Computed values

Task: estimate the r²SCAN+rVV10 result for the point defect Rh$_\text{Ge}$ in rhombohedral GeTe (remark: this charge state isn't settled).
Answer: minimum Rh–Te interatomic distance in charge state 0 2.70 Å, displacement of Rh from the lattice site in charge state 0 0.24 Å, minimum Rh–Ge interatomic distance in charge state -3 2.43 Å and displacement of Rh from the lattice site in charge state -3 2.93 Å